With DFT (r2SCAN), we obtain for O at the 22° (10 -9 -1 7)/(5 -11 6 7) asymmetric GB in hcp Ru (lowest-lying configuration found, 3.37 solute atoms nm⁻²) (remark: a lower structure may exist) a shortest O-Ru distance of 1.93 Å, a mean Bader charge of the O solute atoms of -0.96 e and a mean Voronoi volume of the O solute atoms of 11.9 Å³. With transition-state theory on r2SCAN+rVV10, we obtain for the reaction Si2Cl6 → Si(SiCl3)Cl2* + Cl* at a full inhibitor layer of butanethiol (bound by BuSH → C4H9* + S* + ½ H2; 2.7 per nm²), less one molecule per cell, on bare W(110) slab (at a gas pressure of 10 Pa, in a 1.48 nm² simulation cell) (remark: not checked against measurements; with estimated vibrations) a log10 of the forward rate per site in s⁻¹, ignoring the reverse reaction (400 °C) of 4.1. With B3LYP-D4/C-PCM, we obtain for the fourth transition state in the aqueous cleavage of the Si-N bond of Si(NH2)2F-NHSiH3 (a cluster model of silicon nitride) by acid hydrolysis with H3O⁺ (6 further explicit waters, etchant at 1 mol/L, associative path; at this point: Si-O forms) a Si-N distance (bond to the leaving group) of 1.738 Å, a magnitude of the imaginary frequency of 60 cm-1, a Si-O distance (forming bond) of 2.381 Å and an angle between the forming bond and the bond to the leaving group of 177 degrees. With r2SCAN ΔSCF, we obtain for an O atom (neighbours Zn at 1.97 Å (which has 4 O), Zn at 2.00 Å (4 O), Zn at 2.01 Å (4 O), Zn at 2.03 Å (4 O)) in amorphous In-Ga-Zn oxide (In:Ga:Zn = 1:1:2) (defect-free, quenched sample 3) (remark: not checked against measurements; a learned potential made the glass) a core-level O 1s binding-energy shift (relative to its element's mean in the defect-free film) of -0.26 eV. With transition-state theory on r2SCAN+rVV10, we obtain for the reaction Cl* + SiH3Me → H* + SiH2MeCl (SiH3Me = methylsilane) on Cl-terminated Si(100)-(2×1), one Cl per surface dimer atom (at a gas pressure of 10 Pa, in a 1.18 nm² simulation cell) (remark: this method missed its lab check on sticking probabilities) a log10 of the net rate per site in s⁻¹, ignoring competing reactions (150 °C) of -15.4, a log10 of the net rate per site in s⁻¹, ignoring competing reactions (250 °C) of -12.3, a log10 of the net rate per site in s⁻¹, ignoring competing reactions (350 °C) of -10.2 and a log10 of the net rate per site in s⁻¹, ignoring competing reactions (450 °C) of -8.6. With a collision-limit estimate on ωB97M-V//PBE0-D3(BJ), we obtain for the gas-phase reaction La(hmds)3 → La(hmds)2 + hmds (hmds: bis(trimethylsilyl)amido) (remark: not checked against measurements) a log10 of an upper bound on the high-pressure rate constant in s⁻¹ (200 °C) of -33.0, a log10 of an upper bound on the high-pressure rate constant in s⁻¹ (300 °C) of -23.2 and a log10 of an upper bound on the high-pressure rate constant in s⁻¹ (400 °C) of -16.4. With r2SCAN on r2SCAN+rVV10 geometries, we obtain for 2H-phase WSe2 (P63/mmc) with 2% Ta-for-W substitution (dopant concentration 3.2×10²⁰ cm⁻³) (bulk layered material, ordered neutral dopants, lattice constants fixed at pristine r2SCAN+rVV10 values, SOC neglected) (remark: the same calculation in HSE06 missed its lab check) an optical effective mass (undoped host with as many holes in rigid bands) of 0.855 m_e and a unscreened plasma energy (undoped host with as many holes in rigid bands) of 0.721 eV. With r2SCAN-D4//ωB97X-D3(BJ), we obtain for the gas-phase dissociative ionization e⁻ + ZnMe(nBu) → Zn(nBu) + CH3⁺ + 2 e⁻ (remark: not checked against measurements) a thermochemical threshold energy at 0 K of 13.04 eV. With HSE06 ΔSCF on r2SCAN geometries, we obtain for an O atom (neighbours Ga at 1.80 Å (which has 4 O), Zn at 1.96 Å (4 O), In at 2.16 Å (5 O); 2.72 Å from the defect) at interstitial H (charge -1; as H on metal; nearest metals Zn at 1.6 Å, Zn at 1.9 Å, Zn at 2.6 Å, Zn at 2.8 Å and Zn at 2.9 Å) in a-InGaZnO (In:Ga:Zn = 1:1:4) (remark: not checked against measurements; a learned potential made the glass; usually not the lowest form at this charge; includes a lasting rearrangement of the glass; without the cell's charged background, about 0.2 eV higher per unit of positive charge) a core-level O 1s binding-energy shift (relative to its element's mean in the defect-free film) of -0.16 eV. Calculations on the reaction C4H12NSi* + H2O → C4H13NOSi + H* at a full inhibitor layer of bis(dimethylamino)dimethylsilane (bound by SiMe2(NMe2)2 + H* → SiC4H12N* + C2H7N; 0.7 per nm²) on methylated a-SiO2 slab modeling SiOCH, bearing 2.8 Si-CH3 groups and 1.4 OH groups per nm² (at a gas pressure of 10 Pa, in a 1.45 nm² simulation cell) with transition-state theory on rev-vdW-DF2//r2SCAN+rVV10 (remark: r2SCAN+rVV10 missed its lab check on layers' densities and losses; one patch of a glass that a learned potential made; the slab may have a lower form) yield a Arrhenius activation energy of the reaction from the adsorbed state (250 °C) of 1.47 eV, a log10 of the rate constant of the reaction from the adsorbed state in s⁻¹ (250 °C) of -4.4, a log10 of the reverse rate constant in s⁻¹ (250 °C) of -2.5, a Arrhenius activation energy of desorption of the gaseous product (250 °C) of 0.70 eV, a log10 of the rate constant of desorption of the gaseous product in s⁻¹ (250 °C) of 11.5 and a log10 of the reaction probability per collision (250 °C) of -17.3. Calculations on gaseous Zr(CH2tBu)Cl3 (name: trichloro(neopentyl)zirconium) with binary-encounter-Bethe (BEB) theory on Hartree-Fock orbitals with an ωB97M-V threshold (remark: not checked against measurements; Hartree-Fock's electronic state may differ from DFT's) yield a peak total electron-impact ionization cross section of 25.3 Å² and an electron energy at the peak of the ionization cross section of 74 eV. Calculations on the reaction HBr(g) → HBr(surface, split or whole) on initially bare monoclinic HfO2(-111), after adsorbing 5.3 HBr per nm² (1.31 nm² cell) with rev-vdW-DF2//r2SCAN+rVV10 (remark: not checked against measurements; a rebuilt layer, which a real surface needn't reach) yield a mean reaction energy (from zero up to this coverage) of -1.44 eV and a mean reaction energy (from 3.1 per nm² up to this coverage) of -0.97 eV. With rev-vdW-DF2 on r2SCAN+rVV10 geometries, we obtain for the reaction Zr-O + H2O → Zr-OH + H-O of one molecule with one Zr-O bond in amorphous Zr2Al2O7 network (one bond chosen for a low-lying TS, d(Zr–O) = 2.18 Å, ∠Zr–O–Zr = 104° and 133° from this bond, 6 O on the attacked Zr, 3 Zr on the leaving O) (remark: not checked against measurements; a learned potential made the glass; other bonds change too; the search is unsure in glasses with a metal) an energy of the molecule beside the bond before it reacts (relative to the free gas and the empty glass) of 0.12 eV. Calculations on a Ga atom (bonded to 5 O; to 4 O without the defect; 2.40 Å from the defect) at interstitial H (charge -1; as a hydroxyl; nearest metals Ga at 2.4 Å, Zn at 2.8 Å, In at 2.9 Å, Ga at 3.0 Å and Ga at 3.2 Å) in a-InGaZnO4 (low density, 5.24 g/cc) with HSE06 on r2SCAN geometries (remark: such values missed their lab check; a learned potential made the glass; it may ionize in a larger cell; metals trap two of the electrons, and in HSE06 such forms are almost never as stable as charge +1; includes a lasting rearrangement of the glass) yield a quadrupole coupling C_Q of ⁷¹Ga of -20.3 MHz. Calculations on the Σ5 (210)[001] symmetric tilt grain boundary in fcc Cu (mode I loading normal to the GB, 0 K, lateral lattice clamped, bicrystal with 30 sites, narrowest span 3.6 Å, interboundary distance 12 Å, 520 eV cutoff) with DFT (r2SCAN) (remark: not checked against measurements; usually a few % past an instability) yield an ideal tensile strength (the highest normal stress) of 19.5 GPa. Calculations on the gas-phase reaction AlMe2(hfac) → AlMe2 + hfac (hfac: hexafluoroacetylacetonato) with ωB97M(2)//PBE0-D3(BJ) (remark: not checked against measurements) yield a bond dissociation enthalpy at 298 K of 585.0 kJ/mol.